First-principles data

| crystal | space group | case | functional | surface energy [J/m2] |
|---|---|---|---|---|
| Sr5Ag2O8 | I4/mmm | (112) surface | DFT (r2SCAN) | 0.94 |
| triclinic GaS₂ | P1̄ | (010) surface plane | r2SCAN+D4 | 0.14 |
| orthorhombic Sc₂SeS₂ | Immm | (010) surface plane | DFT (r2SCAN) | 0.45 |
| orthorhombic Mo₃Mn₃B₄ | Amm2 | (131) surface plane | DFT (r2SCAN) | 3.02 |
| monoclinic Mg₂Nb₂O₇ | C2/m | (110) surface plane | DFT (r2SCAN) | 0.96 |
| hexagonal YAu₂Zn₃ | P6/mmm | (112̄1) surface plane | DFT (r2SCAN) | 1.24 |
| tetragonal CaIr₂Ge₂ | I4/mmm | (105) surface plane | DFT (r2SCAN) | 1.25 |
| HfCo3Al2 | P-3m1 | (10-10) surface | DFT (r2SCAN) | 2.57 |
| trigonal Y₄ZrSi₃ | P3̄1m | (0001) surface plane | DFT (r2SCAN) | 1.17 |
| cubic Sc₃AsTe₃ | I4₁32 | (411) surface plane | DFT (r2SCAN) | 0.59 |
| rhombohedral Ho₂FeAl₃ | R3̄m | (022̄1) surface plane | r2SCAN+rVV10 | 1.65 |
| tetragonal Ca₆ZnMnO₈ | P4/mmm | (001) surface plane | r2SCAN+U | 0.72 |
| rhombohedral NaSr₃IrO₆ | R3̄c | (011̄2) surface plane | DFT (r2SCAN) | 1.13 |
| tetragonal Ti₃Si | P4₂/n | (100) surface plane | DFT-PBEsol | 2.24 |
| trigonal TbAl₂Si₂ | P3̄m1 | (101̄3) surface plane | r2SCAN+rVV10 | 1.06 |
| Li6Mg | R-3 | (13-41) surface | DFT (r2SCAN) | 0.58 |